First-principles data

Within r²SCAN, Mn2Zn in Cmcm is found to have an EFG Vzz (Zn) of 0.65 ×10²¹ V/m², an EFG asymmetry parameter η at the Zn site of 0.16, a Zn NQCC (absolute value) of 1.90 MHz and a highest-frequency Zn NQR line of 0.568 MHz.
LaNiGaN in P4/nmm was studied in r²SCAN, where its EFG Vzz (N) equals 1.50 ×10²¹ V/m², its EFG asymmetry parameter η at the N site equals 0.00, its N NQCC (absolute value) equals 0.739 MHz and its highest-frequency N NQR line equals 0.555 MHz.
Sc3Ni2CuZn3 in P-62m was studied in r²SCAN, where its EFG Vzz (Zn) equals 2.10 ×10²¹ V/m², its EFG asymmetry parameter η at the Zn site equals 0.43, its Zn NQCC (absolute value) equals 6.19 MHz and its highest-frequency Zn NQR line equals 1.80 MHz.
C10H8Cl2Cu2N2 in P21/c was studied in r²SCAN+rVV10, where its EFG Vzz (N) equals -6.58 ×10²¹ V/m², its EFG asymmetry parameter η at the N site equals 0.23, its N NQCC (absolute value) equals 3.25 MHz, its highest-frequency N NQR line equals 2.62 MHz, its EFG Vzz (Cu) equals -6.32 ×10²¹ V/m² and its EFG asymmetry parameter η at the Cu site equals 0.59.
CsWCl6 in R-3 was studied in r²SCAN+U+rVV10, where its EFG Vzz (Cs) equals -2.27 ×10²¹ V/m², its EFG asymmetry parameter η at the Cs site equals 0.02, its Cs NQCC (absolute value) equals 0.189 MHz, its highest-frequency Cs NQR line equals 0.040 MHz, its EFG Vzz (W) equals -31.6 ×10²¹ V/m² and its EFG asymmetry parameter η at the W site equals 0.01.
Li2Pb2CuB4O10 in C2/c was studied in r²SCAN+U, where its EFG Vzz (Cu) equals -9.92 ×10²¹ V/m², its EFG asymmetry parameter η at the Cu site equals 0.14, its Cu NQCC (absolute value) equals 52.8 MHz and its highest-frequency Cu NQR line equals 26.5 MHz.
Ho3NiGe2 in Pnma was studied in r²SCAN, where its EFG Vzz (Ni) equals 7.95 ×10²¹ V/m², its EFG asymmetry parameter η at the Ni site equals 0.41, its Ni NQCC (absolute value) equals 31.1 MHz and its highest-frequency Ni NQR line equals 16.0 MHz.
Mg2ScS3 in P-3m1 was studied in r²SCAN, where its EFG Vzz (Mg) equals 0.00 ×10²¹ V/m², its EFG Vzz (Sc) equals -0.44 ×10²¹ V/m², its EFG asymmetry parameter η at the Sc site equals 0.00, its Sc NQCC (absolute value) equals 2.34 MHz and its highest-frequency Sc NQR line equals 0.502 MHz.